DFT results

| Compound | Symmetry | Case | Method | γ_surf [J m-2] |
|---|---|---|---|---|
| orthorhombic strontium stannate | Pnma, orthorhombic | (001)-oriented surface, 11.4 Å film | DFT (r2SCAN) | 1.4 |